DFT results

cyclo-[C(CH2CH3)(SiCl)CHCHCHCH] on Si-terminated NiSi2(111)
functional: rev-vdW-DF2
net QTAIM charge on the adsorbate: -0.97 e
ΔWF on adsorption, 1.15 nm² per adsorbate: -0.32 eV
highest harmonic vibrational frequency of the adsorbate: 3097 1/cm

t-HfO2:Mg (P42/nmc) with 3.12% Mg on the cation sublattice and 1.56% charge-compensating V_O on the O sublattice, +3% biaxial strain relative to the polar phase's (111) plane, lowest-energy orientation for this phase, one Hf31MgO63 SQS cell
functional: r2SCAN+rVV10
remark: the tetragonal cell is distorted, and is tetragonal only on average
mass density ρ: 10.064 g cm⁻³
effective polar-mode frequency: 216 1/cm

Ir(111), with a quarter layer of O in fcc hollows (2×2), In atom (bonded to 3 C, and to 3 Ir of the surface) of intact adsorbed InMe3, coverage 0.98 per nm²
functional: RPBE ΔSCF on r2SCAN+rVV10 geometries
remark: not checked against measurements; at best metastable, as a reacted form is lower
core-level In 3d5/2 binding-energy shift (relative to In bonded to 3 C in gaseous InMe3, after adding the adsorbate-free surface's work function): -2.33 eV

amorphous InGaZnO4 of low density (5.53 g/cm³), O atom (bonded to 1 In, 1 Ga and 2 Zn; 3.05 Å from the defect) at interstitial H (charge +1; as a hydroxyl; nearest metals Ga at 2.5 Å, In at 2.7 Å, In at 2.7 Å, In at 2.8 Å and Zn at 3.1 Å)
functional: LAK on r2SCAN geometries
remark: such values missed their lab check; a learned potential made the glass
nuclear quadrupole coupling constant C_Q of ¹⁷O: -2.54 MHz

amorphous Al2O3 with 7.2 OH per nm², reaction [C2H3O2]* + MoF6 → F* + [C2H3O2]MoF5* at a full inhibitor layer of acetic acid (bound by AcOH + OH* → C2H3O2* + H2O; 5.4 per nm²), 1.11 nm² cell
functional: r2SCAN+rVV10
remark: not checked against measurements; from a constrained structure, not a true saddle; one patch of a glass that a learned potential made; the constraint may raise the top; the reference layer relaxed to a lower form; the slab has a lower form
transition-state level, with the zero of energy at the separated reactants: 1.74 eV
activation energy Ea referenced to the adsorbed state: 2.44 eV

isolated system of one neutral magnesium atom and one neutral hafnium atom, lowest state found, head-on (180° c.m. scattering), c.m. energies
functional: scalar-relativistic LDA
remark: not checked against measurements
minimum internuclear distance at a collision energy of 300 eV: 0.752 Å
minimum internuclear distance at a collision energy of 1000 eV: 0.535 Å
minimum internuclear distance at a collision energy of 3000 eV: 0.369 Å

zinc-blende AlP (F-43m), Cl_P center, 1E20 defects/cc, defect charge +2, free-carrier scattering off
functional: HSE06 (partly with r2SCAN force constants) + T-matrix and Boltzmann transport
remark: the same calculation in r2SCAN missed its lab check on dopants that give free carriers; the defect's scattering is probably a little low
lattice thermal conductivity κL at 200 K: 70.9 W/(m·K)
lattice thermal conductivity κL at 400 K: 39.6 W/(m·K)
lattice thermal conductivity κL at 600 K: 27.8 W/(m·K)

anatase-type TiO2 with Ti-site co-doping by 1 Ga and 1 P per 16 formula units, most stable configuration found, cell and ions fully relaxed, P1 symmetry, ideal anatase axes (a ≤ b), single-domain response at fixed strain, T = 0 K
functional: DFT-PBEsol
remark: the same calculation in r2SCAN+rVV10 missed its lab check; the cell is polar, so this may be a frozen ferroelectric's response
effective k value along b over ±1 MV/cm: 52.0
polarisation response to a 1 MV/cm field along b, in the less polarisable sense: 4.50 μC cm⁻²
ESD at 1 MV/cm along b (stiffer bias polarity): 2.23 J/cm³
ΔPb from 0 to 1 MV/cm (E ∥ b, softer sense): 4.54 μC cm⁻²
energy storage density at 1 MV/cm along b, in the softer direction: 2.25 J/cm³